First-principles data

Compound  Space group  System  Method  Remark  Result
monoclinic HfO₂  P2₁/c  S dopant on an O site, on the O site with 3 Hf neighbours at a mean 2.08 Å, net spin 0 μB at charge +6 and 1 μB at charge +5, in a metastable form at charge +5  r²SCAN  it has rearranged away from the named sites; the same atoms are lower as another defect; one charge is never the lowest (negative U); an unsure charge correction; the carrier changes its orbital on the way; the host also self-traps holes; such barriers missed their lab check, and real ones can be far lower  classical capture barrier from the configuration-coordinate curves (hole capture at charge +5) 0.06 eV; Marcus capture barrier (hole capture at charge +5) 0.00 eV
hexagonal GaN  -  N self-interstitial, net spin 2 μB at charge +1 and 1 μB at charge 0  DD-r²SCAN  such barriers missed their lab check, and real ones can be far lower  classical capture barrier from the configuration-coordinate curves (electron capture at charge +1) 0.12 eV; Marcus capture barrier (electron capture at charge +1) 0.05 eV; Marcus capture barrier (hole capture at charge 0) 0.44 eV
4H-SiC  -  Ag dopant on a Si site, on the hexagonal site of Si, net spin 2 μB at charge -1 and 1 μB at charge -2  HSE06  the spin is unsure; from an extrapolated curve; such barriers missed their lab check, and real ones can be far lower  classical capture barrier from the configuration-coordinate curves (electron capture at charge -1) 0.76 eV
diamond cubic Si  -  complex formed by a substitutional Se dopant and an interstitial H atom, net spin 0 μB at charge +1 and 1 μB at charge 0  HISS  depends on the cell's size; from an extrapolated curve; such barriers missed their lab check, and real ones can be far lower  classical capture barrier from the configuration-coordinate curves (electron capture at charge +1) 0.00 eV
ZnGaInO₄  P2/m  N dopant on an O site, with its cations ordered, on the O site with 3 In + 1 Zn neighbours at a mean 2.12 Å, net spin 0 μB at charge +5 and 1 μB at charge +4  r²SCAN  it has rearranged away from the named sites; a lower electronic state was found; an unsure charge correction; one charge would lose its carrier to a band; from an extrapolated curve; such barriers missed their lab check, and real ones can be far lower  classical capture barrier from the configuration-coordinate curves (electron capture at charge +5) 0.23 eV
w-AlN  -  interstitial C atom, net spin 1 μB at charge -1 and 0 μB at charge -2, in a metastable form at charge -1  HISS  such barriers missed their lab check, and real ones can be far lower  classical capture barrier from the configuration-coordinate curves (electron capture at charge -1) 0.14 eV; Marcus capture barrier (electron capture at charge -1) 0.13 eV
monoclinic Ga₂O₃  -  Ag dopant on a Ga site, on the Ga site with 6 O neighbours at a mean 2.00 Å, net spin 2 μB at charge 0 and 1 μB at charge -1  r²SCAN  the host also self-traps holes; from an extrapolated curve; such barriers missed their lab check, and real ones can be far lower  classical capture barrier from the configuration-coordinate curves (hole capture at charge -1) 0.27 eV
beta-Si₃N₄  -  As dopant on a N site, on the N site with 3 Si neighbours at a mean 1.74 Å, net spin 1 μB at charge -1 and 0 μB at charge -2, in a metastable form at charge -2  DD-r²SCAN  one charge is never the lowest (negative U); such barriers missed their lab check, and real ones can be far lower  classical capture barrier from the configuration-coordinate curves (electron capture at charge -1) 0.04 eV; Marcus capture barrier (electron capture at charge -1) 0.05 eV; Marcus capture barrier (hole capture at charge -2) 2.42 eV
m-ZrO₂  -  W dopant on a Zr site, net spin 1 μB at charge +1 and 2 μB at charge 0  DD-r²SCAN  from an extrapolated curve; such barriers missed their lab check, and real ones can be far lower  classical capture barrier from the configuration-coordinate curves (electron capture at charge +1) 0.39 eV
alpha-Al2O3  R-3c  P on O's site, net spin 0 μB at charge +7 and 1 μB at charge +6  r²SCAN  it has rearranged away from the named sites; one charge is never the lowest (negative U); the same atoms are lower as another defect; an unsure charge correction; from an extrapolated curve; such barriers missed their lab check, and real ones can be far lower  classical capture barrier from the configuration-coordinate curves (electron capture at charge +7) 2.22 eV
α-quartz SiO₂  -  Cr dopant on a Si site, net spin 2 μB at charge 0 and 3 μB at charge -1  r²SCAN  from an extrapolated curve; such barriers missed their lab check, and real ones can be far lower  classical capture barrier from the configuration-coordinate curves (electron capture at charge 0) 0.15 eV; classical capture barrier from the configuration-coordinate curves (hole capture at charge -1) 1.67 eV